{"formula": "Y2Te4O11", "sg": "C2/c", "xc": "r²SCAN", "magnetization M [μ_B/atom]": 0.00}
{"formula": "NaLiO", "sg": "C2/m", "xc": "r²SCAN", "calculated density [g/cm^3]": 2.31, "cohesive energy [eV/atom]": 3.41}
{"formula": "ordered Zr0.2Ti0.8Be", "sg": "P4/mmm", "xc": "r²SCAN", "magnetization M [μ_B/atom]": 0.00}
{"formula": "FeCl3 (ferric chloride)", "sg": "C2/m", "xc": "r²SCAN", "calculated band gap E_g [eV]": 1.34}
{"formula": "ordered Cs0.5Rb0.5KO", "sg": "Pmn21", "xc": "HSE06", "calculated smallest direct band-gap energy E_g,dir [eV]": 3.58}
{"formula": "NiTaReO6", "sg": "P42nm", "xc": "r²SCAN", "cell volume per atom [Å^3/atom]": 10.9}
{"formula": "Cs3TaTe4", "sg": "I-43m", "xc": "r2SCAN+rVV10", "magnetization M [μ_B/atom]": 0.00}
{"formula": "Ti8Co16Ga7C2", "sg": "I4/mmm", "xc": "r²SCAN", "calculated density [g/cm^3]": 7.86, "formation energy ΔE_cp relative to the most competing phases [meV atom⁻¹]": 87, "cohesive energy [eV/atom]": 4.89, "DOS at E_F [per eV per atom]": 0.31}